Simulation summary

[DD-r2SCANH] C6H10O3 [P32], at 6 GPa: calculated band gap = 8.22 eV
[HSEsol] orthorhombic La2NiSb [Pnma, no. 62]: calculated band gap = 0.00 eV
[HSE] monoclinic Ba2Zn2PBiO [Cm, no. 8]: calculated band gap = 0.78 eV
[GGA-PBEsol] SrBiO3 [P21/c], +3% biaxial strain in the (010) plane: calculated band gap = 0.38 eV